First-principles data

yttrium nickel borocarbide (YNi2B2C) (space group I4/mmm), -1% biaxial strain in the (001) plane / DFT (PBE) / (001) out-of-plane strain: 1.046 %
CdCoF4 (space group Cmmm), +1.5% shear strain between [001] and [100] / PBEsol+U / magnetization M: 0.5 μ_B/atom
Br4CsI2NaPd (space group I-4m2), at 1.5 GPa / DFT (r2SCAN) / volume per atom: 32 Å3/atom
CFKO3Sr (space group P-6m2), +3% uniaxial strain along [0001] / DFT (r2SCAN) / E(ε) − E(0): 4.144 meV atom⁻¹ / longitudinal stress in uniaxial tension (+) or compression (−): 2.628 GPa
FH2In (space group P4/mmm), -1.5% biaxial strain in the (001) plane, other dimensions held / PET-MAD-S 1.6 (machine-learned potential) / E(ε) − E(0): 3.398 meV atom⁻¹ / avg. in-plane stress (+ = tension): -2.528 GPa
MgGeSi2N4 (space group I-4) / vdW-DF / volume per atom: 12 Å3/atom
ordered Ba0.5Ca0.5ZrO3 (space group Amm2) / HSE06@PBE / computed bandgap: 5.2 eV
PbCl2-type barium dichloride / HSE06@PBE / computed bandgap: 6.4 eV
Ge5Si5Sn2 (space group P1) / DFT (LDA) (remark: doubtful: it includes the strain energy of another functional's geometry) / E_f: 0.1 eV/atom
nickel disilicide (NiSi2) (space group Fm-3m) / revPBE / density of states within about 0.2 eV of the Fermi energy: 0.306 states/eV per atom / mean carrier speed at the Fermi energy: 7.056 10⁵ m/s
Si7Sn5 (space group Cm) / DFT (PBEsol) / unit cell dimension a: 21.62 Å / b-axis lattice constant: 4.137 Å / lattice parameter c: 7.241 Å / crystal density: 4.293 g/cm3 / mean nearest-neighbor separation: 2.463 Å / lattice parameter β (conventional cell): 109.3 °
Ag3Rh3Sb2 (space group P4mm) / DFT (PBEsol) / density of states within about 0.2 eV of the Fermi energy: 0.574 states/eV per atom
1T-HfSe2 (space group P-3m1) / vdW-DF-C09 (remark: without LO-TO splitting) / top zone-centre optical mode: 219 cm-1
Al2GaLu4O12Sc (space group R3), +2.4% uniaxial strain along [1-100] / DFT (PBEsol) / E(ε) − E(0): 4.472 meV atom⁻¹ / longitudinal stress in uniaxial tension (+) or compression (−): 5.190 GPa
ordered PbZr0.5Hf0.5O3 (space group R3m), +1.6% uniaxial strain along [0001] / HSE06@PBE / computed minimum vertical band gap: 4.137 eV
Ni4GeSi3 (space group P21/m) / DFT (LDA) (remark: doubtful: it includes the strain energy of another functional's geometry) / E_f: -0.5 eV/atom